Rh on Ga's site in InGaZnO4 [P2/m] (Ga and Zn ordered in rows, charge +1, spin 1/2, about Cs symmetry, nucleus: In with 6 O at 2.16 to 2.23 Å, 4.98 Å from the atom with the most spin, mean of 2 alike) was studied in HSE06 hybrid DFT (remark: the isotropic part lacks core polarization), where its ¹¹⁵In isotropic hyperfine constant equals 1.96 MHz and its axial hyperfine parameter b for indium-115 (with A∥ = a + 2b) equals 0.20 MHz.
Within HSE06 hybrid DFT, a vacancy–titanium defect pair (V(In)–Ti(In)) in bixbyite In₂O₃ (charge -1, spin 1/2, on the In site with 6 O at a mean 2.18 Å and the In site with 6 O at a mean 2.19 Å, about C1 symmetry, nucleus: In with 6 O at 2.16 to 2.20 Å, 2.2 Å from the atom with the most spin) (remark: this charge is never the stable one; the isotropic part lacks core polarization) is found to have a ¹¹⁵In isotropic hyperfine constant of -160 MHz and an axial hyperfine parameter b for indium-115 (with A∥ = a + 2b) of -0.72 MHz.